Simulation summary

amorphous InGaZnO4 of low density (5.53 g/cm³), O atom (bonded to 1 In, 1 Ga and 2 Zn at 1.93 to 2.24 Å), defect-free, quenched sample 3 by HSE06 on r2SCAN geometries (remark: such values missed their lab check; a learned potential made the glass) => electric quadrupole coupling constant C_Q of the O-17 nucleus -2.79 MHz